DFT results

SnGe5Si2 (Pmm2), In substituting for Sn, 1 in 4 / LDA (remark: doubtful: it includes the strain energy of another functional's geometry) / substitution energy E_sub: 0.47 eV